- ordered Ta<sub>0.5</sub>Nb<sub>0.5</sub>N (space group Pmm2, No. 25), Pmm2-type order, 17% pairs of dissimilar atoms: PET-MAD-S 1.6 (machine-learned potential) mean atomic volume 10.8 Å³/atom
- ordered Cd<sub>0.5</sub>Zn<sub>0.5</sub>Se (space group P-4m2, No. 115): Stillinger-Weber (force field) mean atomic volume 25.1 Å³/atom